Calculations on an interstitial Mn atom in beta-Si3N4 (in the growth that favours it most, with chemical potentials relative to the elements of -0.26 eV for Mn) with r2SCAN with HSE06 band edges (remark: a lower state may be missing; an unsure finite-size correction; not checked against measurements) yield an E_f(q = -4, EF = E_VBM) of 26.21 eV and an E_f(q = -5, EF = E_VBM) of 32.93 eV.
With r2SCAN with HSE06 band edges, we obtain for Zr on the Ga site in CuAu-ordered Ga0.5Al0.5As (P-4m2, No. 115) (an ordered alloy, in the growth that favours it most, with chemical potentials relative to the elements of -1.85 eV for Zr and -0.08 eV for Ga) (remark: not checked against measurements) an E_f(q = +1, EF = E_VBM) of 1.28 eV, an E_f(q = 0, EF = E_VBM) of 2.51 eV, an E_f(q = -1, EF = E_VBM) of 4.47 eV, an E_f(q = -2, EF = E_VBM) of 6.67 eV and a ΔHf (EF = E_VBM + Eg/2) of 2.20 eV.
With r2SCAN+rVV10 with HSE06 band edges, we obtain for Hf on the Mo site in rhombohedral MoS2 (in the growth that favours it most, with chemical potentials relative to the elements of -2.44 eV for Hf and 0 eV for Mo) (remark: not checked against measurements) an E_f(q = -1, EF = E_VBM) of 2.02 eV, an E_f(q = -2, EF = E_VBM) of 2.75 eV and a ΔHf (EF = E_VBM + Eg/2) of 1.30 eV.
Calculations on an interstitial As atom in InSb (in the growth that favours it most, with chemical potentials relative to the elements of -0.32 eV for As) with r2SCAN+rVV10 with HSE06 band edges + a hydrogenic model with r2SCAN's band mass (remark: an unsure finite-size correction; a lower state may be missing; not checked against measurements) yield an E_f(q = 0, EF = E_VBM) of 2.44 eV.
Calculations on Ge on Be's site in wurtzite BeO (P63mc) (in the growth that favours it most, with chemical potentials relative to the elements of 0 eV for Ge and -3.18 eV for Be) with r2SCAN with HSE06 band edges (remark: an unsure finite-size correction; not checked against measurements) yield an E_f(q = +2, EF = E_VBM) of -4.70 eV, an E_f(q = -3, EF = E_VBM) of 29.07 eV and a ΔHf (EF = E_VBM + Eg/2) of 4.86 eV.
With r2SCAN with HSE06 band edges, we obtain for Re on Si's site in Si2ON2 (Cmc21) (in the growth that favours it most, with chemical potentials relative to the elements of 0 eV for Re and -1.69 eV for Si) (remark: not checked against measurements) an E_f(q = +2, EF = E_VBM) of 1.10 eV, an E_f(q = +1, EF = E_VBM) of 2.16 eV, an E_f(q = 0, EF = E_VBM) of 5.02 eV, an E_f(q = -1, EF = E_VBM) of 9.60 eV, an E_f(q = -2, EF = E_VBM) of 14.13 eV and a ΔHf (EF = E_VBM + Eg/2) of 5.02 eV.
With r2SCAN with HSE06 band edges, we obtain for interstitial Mo in alpha-quartz GeO2 (P3121) (in the growth that favours it most, with chemical potentials relative to the elements of -1.06 eV for Mo) (remark: a lower state may be missing; not checked against measurements) an E_f(q = +1, EF = E_VBM) of 0.85 eV, an E_f(q = 0, EF = E_VBM) of 4.88 eV, an E_f(q = -1, EF = E_VBM) of 9.48 eV and an E_f(q = -2, EF = E_VBM) of 14.60 eV.
Calculations on an interstitial Li atom in anatase (TiO2) (in the growth that favours it most, with chemical potentials relative to the elements of -1.76 eV for Li) with r2SCAN with HSE06 band edges + a hydrogenic model with r2SCAN's band mass (remark: a lower state may be missing; not checked against measurements) yield an E_f(q = 0, EF = E_VBM) of 0.14 eV.
Calculations on B on the Cd site in greenockite (CdS) (in the growth that favours it most, with chemical potentials relative to the elements of -0.25 eV for B and -0.84 eV for Cd) with r2SCAN+rVV10 with HSE06 band edges + a hydrogenic model with r2SCAN's band mass (remark: not checked against measurements) yield an E_f(q = 0, EF = E_VBM) of 2.10 eV.
Calculations on Mn on the C site in zinc-blende SiC (in the growth that favours it most, with chemical potentials relative to the elements of -0.66 eV for Mn and -0.46 eV for C) with r2SCAN with HSE06 band edges (remark: an unsure finite-size correction; not checked against measurements) yield an E_f(q = +3, EF = E_VBM) of 2.94 eV.
With r2SCAN+rVV10 with HSE06 band edges, we obtain for an interstitial Zn atom in GaSb (in the growth that favours it most, with chemical potentials relative to the elements of 0 eV for Zn) (remark: an unsure finite-size correction; a lower state may be missing; not checked against measurements) an E_f(q = +2, EF = E_VBM) of 1.60 eV, an E_f(q = +1, EF = E_VBM) of 1.80 eV, an E_f(q = 0, EF = E_VBM) of 1.97 eV and a ΔHf (EF = E_VBM + Eg/2) of 1.97 eV.
With HSE, we obtain for Ta on the La site in hexagonal La2O3 (with the pure elements as reservoirs) (remark: a hybrid suits this metal reservoir poorly; not checked against measurements) an E_f(q = -4, EF = E_VBM) of 23.33 eV.
Calculations on Hf on Si's site in α-quartz SiO2 (P3221) (in the growth that favours it most, with chemical potentials relative to the elements of -2.59 eV for Hf and 0 eV for Si) with r2SCAN with HSE06 band edges (remark: not converged with the cell's size; not checked against measurements) yield an E_f(q = 0, EF = E_VBM) of 1.78 eV, an E_f(q = -1, EF = E_VBM) of 9.59 eV, an E_f(q = -2, EF = E_VBM) of 16.09 eV and a ΔHf (EF = E_VBM + Eg/2) of 1.78 eV.
Calculations on interstitial Ar in C (Fd-3m) (in the growth that favours it most, with chemical potentials relative to the elements of 0 eV for Ar) with r2SCAN with HSE06 band edges (remark: a lower state may be missing; an unsure finite-size correction; not checked against measurements) yield an E_f(q = +2, EF = E_VBM) of 25.33 eV.
With r2SCAN+rVV10 with HSE06 band edges, we obtain for Cd on the W site in tungstenite (WS2) (P63/mmc, No. 194) (in the growth that favours it most, with chemical potentials relative to the elements of -1.57 eV for Cd and -2.74 eV for W) (remark: the defect may not keep this charge in a larger cell; not checked against measurements) an E_f(q = +1, EF = E_VBM) of 4.88 eV.
With r2SCAN+rVV10 with HSE06 band edges, we obtain for an interstitial Al atom in ordered GeSe0.75S0.25 (P-1, No. 2) (an ordered alloy, in the growth that favours it most, with chemical potentials relative to the elements of -2.25 eV for Al) (remark: a lower state may be missing; not checked against measurements) an E_f(q = +3, EF = E_VBM) of 1.30 eV, an E_f(q = +1, EF = E_VBM) of 2.09 eV and a ΔHf (EF = E_VBM + Eg/2) of 2.82 eV.